Computed values

tetragonal LuO₄Pa (space group P4₂/mmc, #131) | hybrid DFT (HSE06) | computed VBM–CBM gap 4.19 eV
rhombohedral Ba₂La₁₂PdTe₁₃ (space group R-3, #148) | hybrid DFT (HSE06) | computed VBM–CBM gap 0.00 eV
triclinic Ba₁₁Bi₈O₃₆PbW₄ (space group P1, #1) | hybrid DFT (HSE06) | computed VBM–CBM gap 3.02 eV
monoclinic Al₄O₇Sr (space group C2/c, #15) | hybrid DFT (HSE06) | computed VBM–CBM gap 5.55 eV; vs experimental value: Al4O7Sr (C2/c): optical gap 5.11 eV (powder, doped with 15% Dy3+, combustion synthesis, UV absorption)
monoclinic Cl₄Nb (space group C2/m, #12) | hybrid DFT (HSE06) | computed VBM–CBM gap 2.02 eV
monoclinic Br₄I₂Na₃Y (space group P2₁/c, #14) | DFT (r2SCAN) | computed VBM–CBM gap 3.77 eV
cubic CaO₁₂Pd₃Ti₄ (space group Im-3, #204) | hybrid DFT (HSE06) | computed VBM–CBM gap 2.15 eV
LiBaAlTe3 (space group Cmcm) | DD-r2SCANH with spin-orbit coupling | computed VBM–CBM gap 1.99 eV